MACE-MPA-0 (machine-learned potential) gives CdZn2STe2 (#21) (biaxial ε∥ = -2%, (001) plane) a strain energy Es of 3.937 meV atom⁻¹ and an average in-plane stress (tensile positive) of -1.276 GPa.

PET-OMat-S (machine-learned potential) gives Ta3NbFe4Co4Ga4 (#215) (biaxial ε∥ = +3%, (111) plane) a strain energy Es of 26.72 meV atom⁻¹ and an average in-plane stress (tensile positive) of 10.48 GPa.

Stillinger-Weber (force field) predicts that CdHgSSe (#156) (biaxial ε∥ = -1.6%, (0001) plane) has a strain energy Es of 4.748 meV atom⁻¹ and an average in-plane stress (tensile positive) of -1.830 GPa.

PBEsol predicts that Fe2YO (Imma) (-1% uniaxial strain along [010]) (remark: doubtful) has a strain energy Es of 1.791 meV atom⁻¹.

MACE-MPA-0 (machine-learned potential) predicts that Cr2MoVN4 (#187) (biaxial ε∥ = -1.5%, (0001) plane) has a strain energy Es of 6.613 meV atom⁻¹ and an average in-plane stress (tensile positive) of -8.111 GPa.

WC predicts that Li4NCl (#166) (under biaxial strain of +3% in the (10-10) plane, other dimensions fixed) has a strain energy Es of 6.212 meV atom⁻¹ and an average in-plane stress (tensile positive) of 2.634 GPa.

PBEsol gives K4NiPdS4 (C2/m) (-2.4% biaxial strain in the (001) plane) a strain energy Es of 5.355 meV atom⁻¹ and an average in-plane stress (tensile positive) of -1.538 GPa.

PET-OMat-S (machine-learned potential) predicts that Ti2W5 (Fmmm) (-1.5% biaxial strain in the (001) plane) has a strain energy Es of 8.442 meV atom⁻¹ and an average in-plane stress (tensile positive) of -5.778 GPa.